Simulation summary

formula & case & method & remark & result \\
\hline
monolayer H-WSTe (Te-W-S from bottom to top) on monolayer MoSe2 with AbA CaC stacking & stacking order: bottom → top, anions: uppercase, in-plane lattices: strained to match & HSE06-D3(BJ) on r2SCAN+rVV10 geometries & not checked against measurements & out-of-plane potential difference (top minus bottom, in vacuum) -1362.5 mV \\
5-layer stack of WS2 in AbA BcB CaC AcA BaB stacking & stacking order: bottom → top, anions: uppercase & HSE06-D3(BJ) on r2SCAN+rVV10 geometries & not checked against measurements & out-of-plane potential difference (top minus bottom, in vacuum) -49.7 mV; out-of-plane 2D polarisation (positive upwards) -0.440 pC/m \\
0°-aligned WSe2/WSe2 bilayer (bottom layer AbA, top layer BcB) & anion sites in capitals, lowest plane first, at a biaxial strain of -2% & rev-vdW-DF2 & not checked against measurements & out-of-plane potential difference (top minus bottom, in vacuum) -44.9 mV; ω_shear (rigid layers) 14.4 cm⁻¹; out-of-plane rigid-layer mode frequency 25.0 cm⁻¹; VB1–VB2 splitting at K 52 meV; site-averaged interlayer electrostatic potential difference φ_upper − φ_lower -42.6 mV \\
antiparallel bilayer of CdI2-type CaCl2 on InSe in AbbA CbA stacking & stacking order: bottom → top, anions: uppercase, in-plane lattices: strained to match & HSE06-D3(BJ) on r2SCAN+rVV10 geometries & not checked against measurements & out-of-plane potential difference (top minus bottom, in vacuum) 98.3 mV \\
bilayer of MoSSe (S-Mo-Se from the bottom) midway between AbA BaB and AbA CbC stacking & stacking order: bottom → top, anions: uppercase & HSE06-D3(BJ) on r2SCAN+rVV10 geometries & not checked against measurements & out-of-plane potential difference (top minus bottom, in vacuum) 1498.9 mV \\
bilayer of H-WSTe (S-W-Te from the bottom) on WSe2 in AbA AbA stacking & stacking order: bottom → top, anions: uppercase, in-plane lattices: strained to match & optB86b-vdW & not checked against measurements & out-of-plane potential difference (top minus bottom, in vacuum) 1358.5 mV \\
bilayer of α-In2Se3-type In2S3 (fourfold side down) in AbBcA AcCbA stacking & stacking order: bottom → top, anions: uppercase & rev-vdW-DF2 & not checked against measurements; rough, as the gap is nearly or fully closed; a layer's own planes slip at some shifts, so it may keep its form only by symmetry & out-of-plane potential difference (top minus bottom, in vacuum) -2524.0 mV \\
MoS2/MoS2/WS2 trilayer (bottom to top) with AbA BaB AcA stacking & stacking order: bottom → top, anions: uppercase, in-plane lattices: strained to match & HSE06-D3(BJ) on r2SCAN+rVV10 geometries & not checked against measurements & out-of-plane potential difference (top minus bottom, in vacuum) -25.2 mV; out-of-plane 2D polarisation (positive upwards) -0.223 pC/m \\
AbBcA BaCcB structure of bilayer α-In2Se3 with octahedral sides in and tetrahedral sides out & stacking order: bottom → top, anions: uppercase & HSE06-D3(BJ) on r2SCAN+rVV10 geometries & not checked against measurements; a layer's own planes slip at some shifts, so it may keep its form only by symmetry & out-of-plane potential difference (top minus bottom, in vacuum) 13.2 mV \\
parallel bilayer of SnS2 on H-MoTe2 in AbA CaB stacking & stacking order: bottom → top, anions: uppercase, in-plane lattices: strained to match & HSE06-D3(BJ) on r2SCAN+rVV10 geometries & not checked against measurements & out-of-plane potential difference (top minus bottom, in vacuum) 40.0 mV \\
bilayer of MoSSe (Se-Mo-S from the bottom) on WSe2 midway between AbA BaB and AbA CbC stacking & stacking order: bottom → top, anions: uppercase, in-plane lattices: strained to match & HSE06-D3(BJ) on r2SCAN+rVV10 geometries & not checked against measurements & out-of-plane potential difference (top minus bottom, in vacuum) -790.1 mV \\
stack of MoSe2, WSe2 and WSe2 (bottom to top) in AbA BcB CaC stacking & stacking order: bottom → top, anions: uppercase, in-plane lattices: strained to match & HSE06-D3(BJ) on r2SCAN+rVV10 geometries & not checked against measurements & out-of-plane potential difference (top minus bottom, in vacuum) -61.7 mV; out-of-plane 2D polarisation (positive upwards) -0.546 pC/m \\
a bilayer of WSSe (Se-W-S from the bottom) on MoSSe (S-Mo-Se from the bottom) midway between AbA BcB and AbA CaC stacking & sites lettered from the bottom, anions in capitals, strained to a common lattice & optB86b-vdW & not checked against measurements & out-of-plane potential difference (top minus bottom, in vacuum) 53.7 mV \\
parallel-stacked bilayer H-MoTe2 (AbA BcB) & anion sites in capitals, lowest plane first, at a biaxial strain of +1% & optB86b-vdW & not checked against measurements & out-of-plane potential difference (top minus bottom, in vacuum) -61.9 mV; ω_shear (rigid layers) 16.4 cm⁻¹; out-of-plane rigid-layer mode frequency 24.6 cm⁻¹; VB1–VB2 splitting at K 71 meV; site-averaged interlayer electrostatic potential difference φ_upper − φ_lower -58.7 mV \\
bilayer of GaSe-type In2SSe (Se-In-In-S from the bottom) on InSe in AbbA CaaC stacking & stacking order: bottom → top, anions: uppercase, in-plane lattices: strained to match & HSE06-D3(BJ) on r2SCAN+rVV10 geometries & not checked against measurements & out-of-plane potential difference (top minus bottom, in vacuum) -178.9 mV \\
antiparallel bilayer of boron phosphide on MoS2 in AbA Cb stacking & stacking order: bottom → top, anions: uppercase, in-plane lattices: strained to match & optB86b-vdW & not checked against measurements & out-of-plane potential difference (top minus bottom, in vacuum) 292.8 mV; ω_shear (rigid layers) 30.7 cm⁻¹; out-of-plane rigid-layer mode frequency 59.8 cm⁻¹ \\
a parallel bilayer of HfSe2 on ZrSe2 in AbC CaB stacking & sites lettered from the bottom, anions in capitals, strained to a common lattice & HSE06-D3(BJ) on r2SCAN+rVV10 geometries & not checked against measurements & out-of-plane potential difference (top minus bottom, in vacuum) 30.3 mV \\
0°-aligned PtSe2-on-HfS2 heterobilayer in the AbC AbC registry & stacking order: bottom → top, anions: uppercase, in-plane lattices: strained to match & optB86b-vdW & not checked against measurements & out-of-plane potential difference (top minus bottom, in vacuum) -32.5 mV; ω_shear (rigid layers) 16.5 cm⁻¹; out-of-plane rigid-layer mode frequency 27.9 cm⁻¹ \\
parallel bilayer of PtS2 on GaS midway between AbbA BcA and AbbA CaB stacking & stacking order: bottom → top, anions: uppercase, in-plane lattices: strained to match & rev-vdW-DF2 & not checked against measurements & out-of-plane potential difference (top minus bottom, in vacuum) -152.1 mV \\
a bilayer of WSSe (Se-W-S from the bottom) on WSe2 in AbA BaB stacking & sites lettered from the bottom, anions in capitals, strained to a common lattice & optB86b-vdW & not checked against measurements & out-of-plane potential difference (top minus bottom, in vacuum) -715.9 mV; ω_shear (rigid layers) 16.3 cm⁻¹; out-of-plane rigid-layer mode frequency 27.1 cm⁻¹ \\
a bilayer of MoSSe (Se-Mo-S from the bottom) on MoSe2 midway between AbA BaB and AbA CbC stacking & sites lettered from the bottom, anions in capitals, strained to a common lattice & rev-vdW-DF2 & not checked against measurements & out-of-plane potential difference (top minus bottom, in vacuum) -734.7 mV \\
bilayer van der Waals heterostructure of HfS2 on GaS in the antiparallel AbbA BaC configuration & stacking order: bottom → top, anions: uppercase, in-plane lattices: strained to match & rev-vdW-DF2 & not checked against measurements & out-of-plane potential difference (top minus bottom, in vacuum) -11.5 mV; ω_shear (rigid layers) 12.6 cm⁻¹; out-of-plane rigid-layer mode frequency 31.1 cm⁻¹ \\
anti-aligned PtS2-on-HfS2 bilayer in the AbC BaC registry & stacking order: bottom → top, anions: uppercase, in-plane lattices: strained to match & optB86b-vdW & not checked against measurements & out-of-plane potential difference (top minus bottom, in vacuum) -189.3 mV; ω_shear (rigid layers) 14.2 cm⁻¹; out-of-plane rigid-layer mode frequency 29.1 cm⁻¹ \\
5-layer stack of BN in Ab Ca Ab Ba Ab stacking & stacking order: bottom → top, anions: uppercase & HSE06-D3(BJ) on r2SCAN+rVV10 geometries & not checked against measurements & out-of-plane potential difference (top minus bottom, in vacuum) 4.5 mV; out-of-plane 2D polarisation (positive upwards) 0.040 pC/m \\
AbA BaC structure of the antiparallel (AP) bilayer with PtS2 above H-MoTe2 & stacking order: bottom → top, anions: uppercase, in-plane lattices: strained to match & HSE06-D3(BJ) on r2SCAN+rVV10 geometries & not checked against measurements & out-of-plane potential difference (top minus bottom, in vacuum) -176.8 mV \\
an antiparallel bilayer of GaSe-type AlTe on InSe in AbbA AccA stacking & sites lettered from the bottom, anions in capitals, strained to a common lattice & HSE06-D3(BJ) on r2SCAN+rVV10 geometries & not checked against measurements & out-of-plane potential difference (top minus bottom, in vacuum) 41.1 mV \\
AbC AcB-stacked antiparallel bilayer HfSe2 & layers pressed together at 8 GPa, registry given from bottom to top, anions as capital letters & HSE06-D3(BJ) on r2SCAN+rVV10 geometries & not checked against measurements & out-of-plane potential difference (top minus bottom, in vacuum) 68.7 mV \\
bilayer of α-In2Se3-type Ga2Se3 (fourfold side down) in AbBcA AcCbA stacking & stacking order: bottom → top, anions: uppercase & rev-vdW-DF2 & not checked against measurements; rough, as the gap is nearly or fully closed & out-of-plane potential difference (top minus bottom, in vacuum) -1945.1 mV \\
AbC AcB-stacked antiparallel bilayer PtSe2 & anion sites in capitals, lowest plane first, at a biaxial strain of +2% & HSE06-D3(BJ) on r2SCAN+rVV10 geometries & not checked against measurements & out-of-plane potential difference (top minus bottom, in vacuum) 89.9 mV \\
bilayer of H-MoSTe (S-Mo-Te from the bottom) on MoSe2 in AbA AbA stacking & stacking order: bottom → top, anions: uppercase, in-plane lattices: strained to match & rev-vdW-DF2 & not checked against measurements & out-of-plane potential difference (top minus bottom, in vacuum) 1378.0 mV \\
5-layer stack of MoS2 in AbA CaC AbA BcB CaC stacking & stacking order: bottom → top, anions: uppercase & HSE06-D3(BJ) on r2SCAN+rVV10 geometries & not checked against measurements & out-of-plane potential difference (top minus bottom, in vacuum) -103.3 mV; out-of-plane 2D polarisation (positive upwards) -0.915 pC/m \\
an antiparallel bilayer of SnS2 on ZrS2 in AbC CbA stacking & sites lettered from the bottom, anions in capitals, strained to a common lattice & optB86b-vdW & not checked against measurements & out-of-plane potential difference (top minus bottom, in vacuum) 98.4 mV \\